## wz-AlN:Zn,Ta with 33.3% Zn and 16.7% Ta as percentages of all cation sites, no applied stress, one SQS realization with cell contents Al24Zn16Ta8N48, uniformly poled (one domain)
hybrid DFT (HSE06) results
remark: the same calculation in r2SCAN+rVV10 missed its lab check; linear only in small strains
d33: 16.3 pm/V
d31: -4.9 pm/V
d15: -2.1 pm/V
effective piezoelectric coefficient d33,f of a clamped film along c: 11.30 pm/V

## polar o-ZrO2 with 18.8% of the cations replaced by Lu and 4.69% of the O sites left vacant as compensation, no applied stress, random alloy modelled by one Zr26Lu6O61 SQS, single-domain, axis convention: 1 the longest axis, 3 parallel to P on the fluorite-referenced branch
DFT (LDA) results
remark: not checked against measurements; the polar phase is strongly distorted; functionals disagree widely
d33: -0.6 pm/V
effective piezoelectric coefficient d33,f of a clamped film along c: -0.37 pm/V

## wurtzite GaN with Zn on 33.3% of the cation sites and Ta on 16.7% of the cation sites, stress-free, one quasi-random Ga24Zn16Ta8N48 cell, single domain
DFT (r2SCAN) results
remark: the same calculation in r2SCAN+rVV10 missed its lab check
d33: 7.1 pm/V
d31: -2.7 pm/V
d15: -2.2 pm/V
effective piezoelectric coefficient d33,f of a clamped film along c: 4.95 pm/V

## GaN (wurtzite), Yb content 4.17% of cation sites, no applied stress, one SQS realization with cell contents Ga46Yb2N48, uniformly poled (one domain)
DFT (r2SCAN) results
remark: the same calculation in r2SCAN+rVV10 missed its lab check
d33: 3.1 pm/V
d31: -1.6 pm/V
d15: -3.1 pm/V
effective piezoelectric coefficient d33,f of a clamped film along c: 2.24 pm/V